First-principles data

Task: estimate the DFT-PBEsol result for Ba3 Hf2 O7 (I4/mmm, No. 139) (-1.5% biaxial strain parallel to (100)).
Answer: ΔE vs. the undeformed cell 6.817 meV atom⁻¹ and average in-plane stress (tensile positive) -4.838 GPa

Q: What does DFT-r2SCAN give for wurtzite boron nitride (+2.25% [11̄00]/[112̄0] shear strain)?
A: The ΔE vs. the undeformed cell is 3.920 meV atom⁻¹ and the shearing stress is 9.467 GPa.

Task: estimate the rVV10 result for S5 Se1 Sn3 (P3m1, No. 156) (+1.5% biaxial strain parallel to (0001)).
Answer: ΔE vs. the undeformed cell 4.033 meV atom⁻¹ and average in-plane stress (tensile positive) 1.743 GPa

Q: What does vdW-DF2 give for Ga2 Mg1 Se3 Te1 (P1, No. 1) (+0.75% uniaxial deformation along [010])?
A: The ΔE vs. the undeformed cell is 0.169 meV atom⁻¹ and the uniaxial stress σ (positive in tension) is 0.238 GPa.

Task: estimate the Stillinger-Weber (force field) result for ZnSe (zinc selenide) (-1.5% uniaxial deformation along [111]).
Answer: ΔE vs. the undeformed cell 1.230 meV atom⁻¹ and uniaxial stress σ (positive in tension) -1.142 GPa

Task: estimate the PET-OMAD-S (machine-learned potential) result for Fe1 Ga5 Hf1 (P4/mmm, No. 123) (uniaxial ε_[100] = -3.6%, ε_⊥ = 0).
Answer: ΔE vs. the undeformed cell 12.61 meV atom⁻¹ and uniaxial stress σ (positive in tension) -7.526 GPa

Task: estimate the PET-OMat-S (machine-learned potential) result for Al4 Ga1 N2 P3 (I4̄m2, No. 119) (+0.8% biaxial strain parallel to (001)).
Answer: ΔE vs. the undeformed cell 0.884 meV atom⁻¹ and average in-plane stress (tensile positive) 1.127 GPa

Q: What does DFT-PBEsol give for Al3 Hf2 Ir3 Mg3 Ti1 (Imm2, No. 44) ((001)-plane biaxial strain: +1.5%, cell clamped out of plane)?
A: The ΔE vs. the undeformed cell is 7.071 meV atom⁻¹ and the average in-plane stress (tensile positive) is 4.639 GPa.

Task: estimate the rSCAN result for Al1 B1 N2 (P4̄m2, No. 115) (-1% biaxial strain parallel to (001)).
Answer: ΔE vs. the undeformed cell 2.997 meV atom⁻¹ and average in-plane stress (tensile positive) -5.651 GPa

Q: What does PET-OMat-S (machine-learned potential) give for MoCo (P4/mmm) (-1% biaxial strain in the (001) plane)?
A: The ΔE vs. the undeformed cell is 3.512 meV atom⁻¹ and the average in-plane stress (tensile positive) is -4.409 GPa.

Q: What does PET-MAD-S 1.6 (machine-learned potential) give for zinc-blende ZnS (F4̄3m, No. 216) (+2% uniaxial deformation along [110])?
A: The ΔE vs. the undeformed cell is 1.988 meV atom⁻¹ and the uniaxial stress σ (positive in tension) is 1.719 GPa.

Q: What does MS-PBEl give for 2H-silver aluminate (+2% uniaxial deformation along [0001])?
A: The ΔE vs. the undeformed cell is 5.581 meV atom⁻¹ and the uniaxial stress σ (positive in tension) is 8.163 GPa.

Task: estimate the MACE-MPA-0 (machine-learned potential) result for SiO₂ (silica) (Cc, No. 9) (-0.8% biaxial strain parallel to (010)).
Answer: ΔE vs. the undeformed cell 0.496 meV atom⁻¹ and average in-plane stress (tensile positive) -0.628 GPa

Q: What does DFT-PBEsol give for stannite copper cadmium germanium selenide (+1.6% uniaxial deformation along [100])?
A: The ΔE vs. the undeformed cell is 0.745 meV atom⁻¹ and the uniaxial stress σ (positive in tension) is 0.676 GPa.

Q: What does DFT-r2SCAN give for As1 Rh1 Se1 (P2₁3, No. 198) ((111)-plane biaxial strain: +1.5%, cell clamped out of plane)?
A: The ΔE vs. the undeformed cell is 8.072 meV atom⁻¹ and the average in-plane stress (tensile positive) is 4.661 GPa.

Q: What does r²SCAN-L give for As1 Ga2 In3 P4 (Imm2, No. 44) ((001)-plane biaxial strain: -1.5%, cell clamped out of plane)?
A: The ΔE vs. the undeformed cell is 5.811 meV atom⁻¹ and the average in-plane stress (tensile positive) is -2.444 GPa.

Task: estimate the N12 result for Ca1 F1 H2 Rb1 (P4/mmm, No. 123) (uniaxial ε_[100] = +1.6%, ε_⊥ = 0).
Answer: ΔE vs. the undeformed cell 0.392 meV atom⁻¹ and uniaxial stress σ (positive in tension) 0.819 GPa

Task: estimate the DFT-PBEsol result for In2 N3 Sc1 (P3̄m1, No. 164) ((0001)-plane biaxial strain: -2.25%, cell clamped out of plane).
Answer: ΔE vs. the undeformed cell 20.09 meV atom⁻¹ and average in-plane stress (tensile positive) -12.06 GPa

Task: estimate the DFT-r2SCAN result for Cl1 Lu1 Mo1 O4 (P1̄, No. 2) (-1% biaxial strain parallel to (001)).
Answer: ΔE vs. the undeformed cell 1.674 meV atom⁻¹ and average in-plane stress (tensile positive) -1.641 GPa

Task: estimate the DFT-PBEsol result for BaSr5SSe3Te2 (Cm) (-0.8% uniaxial strain along [100]).
Answer: ΔE vs. the undeformed cell 0.526 meV atom⁻¹ and uniaxial stress σ (positive in tension) -0.662 GPa

Task: estimate the DFT (LDA) result for 2H-silicon (+1.5% biaxial strain parallel to (101̄0)).
Answer: ΔE vs. the undeformed cell 5.870 meV atom⁻¹ and average in-plane stress (tensile positive) 3.075 GPa

Task: estimate the DFT-r2SCAN result for Ag1 Cu1 Ge1 S2 Te1 (Cm, No. 8) ((010)-plane biaxial strain: +3%, cell clamped out of plane) (remark: doubtful: two programs disagree under PBEsol).
Answer: ΔE vs. the undeformed cell 16.97 meV atom⁻¹

Task: estimate the DFT-r2SCAN result for chalcopyrite AgAlSe2 (I-42d) (-2% uniaxial strain along [100]).
Answer: ΔE vs. the undeformed cell 1.089 meV atom⁻¹ and uniaxial stress σ (positive in tension) -0.693 GPa

Q: What does EAM (force field) give for Co1 Ni4 Pd1 (P3m1, No. 156) (+1.2% uniaxial deformation along [112̄0])?
A: The ΔE vs. the undeformed cell is 0.892 meV atom⁻¹ and the uniaxial stress σ (positive in tension) is 1.972 GPa.

Task: estimate the PET-MAD-S 1.6 (machine-learned potential) result for Cu2 Sn2 Sr1 (C2/m, No. 12) (-1% uniaxial deformation along [001]).
Answer: ΔE vs. the undeformed cell 0.696 meV atom⁻¹ and uniaxial stress σ (positive in tension) -0.991 GPa

Q: What does DFT-r2SCAN give for Hg2 Mg2 Se3 Te1 (P3m1, No. 156) (+2% biaxial strain parallel to (0001))?
A: The ΔE vs. the undeformed cell is 5.631 meV atom⁻¹ and the average in-plane stress (tensile positive) is 1.495 GPa.

Task: estimate the DFT-r2SCAN result for Al3 As1 In1 Sb3 (Cm, No. 8) (+2% biaxial strain parallel to (001)).
Answer: ΔE vs. the undeformed cell 7.125 meV atom⁻¹ and average in-plane stress (tensile positive) 1.927 GPa

Task: estimate the DFT-HSE06 result for Al5 As4 Bi3 In2 (R3m, No. 160) (-0.8% uniaxial deformation along [11̄00]).
Answer: ΔE vs. the undeformed cell 0.268 meV atom⁻¹ and uniaxial stress σ (positive in tension) -0.626 GPa

Task: estimate the DFT-r2SCAN result for TiSi4C5 (I-4) (+3.6% biaxial strain in the (001) plane).
Answer: ΔE vs. the undeformed cell 28.74 meV atom⁻¹ and average in-plane stress (tensile positive) 11.31 GPa

Q: What does DFT-r2SCAN give for WZ indium phosphide ((101̄0)-plane biaxial strain: -4.5%, cell clamped out of plane)?
A: The ΔE vs. the undeformed cell is 58.22 meV atom⁻¹ and the average in-plane stress (tensile positive) is -8.811 GPa.

Task: estimate the MACE-MPA-0 (machine-learned potential) result for Ge1 Si7 (P4̄3m, No. 215) (-1.2% uniaxial deformation along [111]).
Answer: ΔE vs. the undeformed cell 1.445 meV atom⁻¹ and uniaxial stress σ (positive in tension) -1.863 GPa

Task: estimate the DFT-PBEsol result for Al6 N5 P1 (P31m, No. 157) ((0001)-plane biaxial strain: +2.4%, cell clamped out of plane).
Answer: ΔE vs. the undeformed cell 16.96 meV atom⁻¹ and average in-plane stress (tensile positive) 9.302 GPa